DFT results

r2SCAN+rVV10 run on Y4SiSbSe2 (P2/m) finished: DOS(E_F) = 0.23 per eV per atom
r2SCAN + SOC run on C16H12N2O6Zn (P-1) finished: spin splitting ΔE_VB = 0.00 meV, VB spin-splitting coefficient α = 0.00 eV Å, spin splitting of the conduction band = 0.00 meV, conduction-band spin-splitting coefficient α = 0.00 eV Å
r2SCAN run on MgPd8In2 (C2/m) finished: spectral reflectance R(λ) at 450 nm = 54 %, spectral reflectance R(λ) at 550 nm = 58 %, spectral reflectance R(λ) at 633 nm = 61 %, spectral reflectance R(λ) at 650 nm = 62 %
r2SCAN run on CePt2B (P6_222) finished: interband ε_2 at 3 eV = 14, interband ε_2 at 5 eV = 9.9
r2SCAN+rVV10 run on Rb3K2InCl6 (C2/m) finished: hole effective mass along b = 3.9 m0, m_h* (∥ c) = 5.8 m0
r2SCAN run on Sr3Ni4Ga2 (C2/m) finished: single-crystal elastic constant C44 = 35.5 GPa, single-crystal elastic constant C55 = 15.4 GPa, single-crystal elastic constant C66 = 19.3 GPa, single-crystal elastic constant C15 = -9.6 GPa, single-crystal elastic constant C25 = 1.9 GPa, single-crystal elastic constant C35 = -3.7 GPa
r2SCAN run on MgRh3B (P63/mmc) finished: L* value = 83, CIELAB red-green coordinate a* = 0.00, colour coordinate b* = 2, metric chroma C*_ab = 2
r2SCAN run on Pt3GaB (R32) finished: compression modulus = 187 GPa
r2SCAN+U run on CuPtAsO6 (C2/c) finished: bulk resistivity times mean free path along the axis where the product is largest = 66.4 ×10⁻¹⁶ Ω m², transport spin polarization P_t = -100 %
r2SCAN+rVV10 run on chalcopyrite ZnSiSb2 finished: compression modulus = 60 GPa
r2SCAN run on CuPd2S4 (Fd-3m) finished: absorption cross section per particle volume (C_abs/V) for a small sphere immersed in water, 400 to 700 nm = 19 μm²/μm³, absorption cross section per particle volume (C_abs/V) for a small sphere immersed in water, 700 to 1350 nm = 4.7 μm²/μm³
r2SCAN run on RbNpO2(CO3) (Pmn2_1) finished: local magnetic moment on Np = 1.56 μ_B
r2SCAN+rVV10 run on BaSc2As2 (I4/mmm) finished: maximum local spin magnetic moment μ_spin within a sphere = 0.42 μ_B
r2SCAN run on ZrRhB4 (Pbam) finished: Bader volume averaged over Zr sites = 11.8 Å3, Bader volume averaged over Rh sites = 13.4 Å3, Bader volume averaged over B sites = 8.0 Å3
r2SCAN+U run on ZnSc2VO6 (P1) finished: electron band mass = 4.20 m0
r2SCAN+rVV10 run on Ba5Sb2O2 (C2/m) finished: density of states effective mass for electrons = 1.8 m0, effective density of states for electrons at T = 300 K = 6e+19 cm^-3, energy separation between the two lowest conduction bands = 0.20 eV, effective hole mass = 1.9 m0, valence-band density-of-states effective mass = 3.9 m0, effective valence band density of states (300 K) = 2e+20 cm^-3
r2SCAN+rVV10 run on NaTl2PuI6 (R3) finished: density of states effective mass for electrons = 8.0 m0, effective density of states for electrons at T = 300 K = 5.7e+20 cm^-3, CB1–CB2 separation within the CBM spin channel = 0.00 eV, energy separation to the opposite-spin conduction band minimum = 1.69 eV, valence-band density-of-states effective mass = 19 m0, effective valence band density of states (300 K) = 2.1e+21 cm^-3
r2SCAN run on BaMg4Ag (Pmma) finished: absorption cross section per particle volume (C_abs/V) for a small sphere immersed in water, 400 to 700 nm = 20 μm²/μm³, absorption cross section per particle volume (C_abs/V) for a small sphere immersed in water, 700 to 1350 nm = 5.0 μm²/μm³
r2SCAN run on La3Pd7Au2 (R-3m) finished: DOS(E_F) = 0.49 per eV per atom
r2SCAN run on Pd2ZrSb (P6_3/mmc) finished: real relative permittivity (n² − k²) at 633 nm = 5.8, imaginary relative permittivity (2nk) at 633 nm = 18
r2SCAN run on VRh4Zn2Sn (P4/mmm) finished: maximum local spin magnetic moment μ_spin within a sphere = 1.30 μ_B
r2SCAN run on CaMg7 (P-6m2) finished: formation energy = 0.02 eV/atom
r2SCAN run on Sc3InS (Pm-3m) finished: per-atom electron population of the occupied S(3p) states = 4.5, band center ε_3p − E_F of occupied S states = -6.07 eV
r2SCAN+rVV10 run on FrCeCdTe3 (Cmcm) finished: formation energy = -1.30 eV/atom
r2SCAN+rVV10 run on CsRaP (Pnma) finished: energy above the ground-state hull = 0.0 meV per atom, atomization energy per atom = 2.82 eV/atom, density ρ = 5.38 g/cm3, heat of formation with spin-orbit effects included = -0.825 eV/atom
r2SCAN run on RaCu3O4 (Cmmm) finished: formation energy = -1.26 eV/atom
HSE06 run on S8O (Pca2_1) finished: calculated bandgap = 3.19 eV
r2SCAN run on ZrTiSbAs (P-6m2) finished: compression modulus = 112 GPa
r2SCAN run on NbRhZn (P-62m) finished: Nb 4d partial density of states at the Fermi level per eV per Nb atom = 1.34, Rh 4d partial density of states at the Fermi level per eV per Rh atom = 0.49, Zn 3d partial density of states at the Fermi level per eV per Zn atom = 0.021
r2SCAN run on MgGaSn (P-1) finished: L* value = 89, CIELAB red-green coordinate a* = -1, colour coordinate b* = 5, metric chroma C*_ab = 5
r2SCAN run on TmCuB5O10 (Ibam) finished: single-crystal elastic constant C44 = 147 GPa, single-crystal elastic constant C55 = 36.0 GPa, single-crystal elastic constant C66 = 22.4 GPa
r2SCAN shifted to the HSE06 gap run on Ba3ZnGe2O8 (P-3m1) finished: long-wavelength refractive index = 1.86, electronic part of the relative permittivity (ε_el) = 3.47, optical constant n at 589 nm = 1.89, long-wavelength birefringence = 0.053, birefringence (λ = 589 nm) = 0.056, V_d = 45